Computed values

Compound & Space group & Case & Method & Result \\
\hline
monoclinic ScYGe2O7 & C2 & neutral Sc antisite on the Ge site, 33-atom host supercell & DFT-LDA & net spin moment of the cell 1 μB; largest spin moment on one atom 0.337 μB \\
tetragonal CrMnY4Mg2B2 & I4/mmm & - & HSE06 hybrid DFT & longitudinal speed of sound in a polycrystal 5.740 km/s; transverse speed of sound in a polycrystal 3.558 km/s; elastic Debye temperature 413.7 K \\
orthorhombic nickel boride NiB (001) surface & Pnma & 11.8 Å thick film & DFT (PBEsol) & work function 4.9 eV \\
antifluorite Mg2C (110) surface & - & 11.5 Å thick film & SCAN & electron affinity 3.4 eV \\